Simulation summary

| formula | case | theory | remark | intrinsic-atomic-orbital (IAO) charge of Si (ground state) [e] |
|---|---|---|---|---|
| atomistic model 3 of SiO₂ on the (001) surface of silicon | Si atom (bonded to 3 Si at 2.35 to 2.49 Å; 2.0 Å from the defect's centre; 7.8 Å into the Si from the interface) at a Si vacancy (charge 0; 8.8 Å into the Si from the interface) in a stack | HSE06 | one small model of the interface | -0.03 |